DFT results

According to HSE06, C on Si's site next to C on Si's site in β-Si3N4 (P63/m) (charge +1, spin 1/2, about Cs symmetry, nucleus: N with 1 C at 1.46 Å and 1 Si at 1.79 Å, with the most spin) has a nitrogen-14 hyperfine interaction tensor eigenvalue closest to zero of -5.18 MHz, a nitrogen-14 hyperfine interaction tensor eigenvalue with the middle absolute value of -5.79 MHz, a largest-magnitude principal value of the ¹⁴N hyperfine tensor of 114 MHz and a core spin-polarisation contribution to the ¹⁴N Fermi contact term of -39.7 MHz.